crystal	space group	case	theory	calculated VBM–CBM gap [eV]
Co4GeSi3	P2_1	at 2.5 GPa	r2SCAN	0.0